Calculated properties

Within rev-vdW-DF2, the reaction Ir(acac)3* → Ir(CH3C(O)CC(CH3)O)(acac)2* + H* on Ir(111) precovered with 23.0 B per nm² (1.61 nm² cell, acac: acetylacetonate) (remark: the layer has a lower arrangement that the search missed; the barrier may be too high, as the path starts above the reactants' lowest state; the search may have missed a lower arrangement of the layer) is found to have a transition-state C–H bond length for the bond being broken of 1.63 Å, a ν_imag of the transition state (magnitude, slab frozen) of 1112 cm-1, a net Bader charge of the adsorbate at the transition state of -0.45 e and a zero-point energy contribution to the forward activation barrier of -0.19 eV. the HCHO* → HCO* + H* step on the (0001) facet of Ru precovered with 1.3 DMPD per nm² (1.59 nm² cell, dmpd: 2,4-dimethylpentadienyl) was studied in rev-vdW-DF2, where its transition-state C–H bond length for the bond being broken equals 1.54 Å, its ν_imag of the transition state (magnitude, slab frozen) equals 687 cm-1, its net Bader charge of the adsorbate at the transition state equals -0.66 e and its zero-point energy contribution to the forward activation barrier equals -0.15 eV.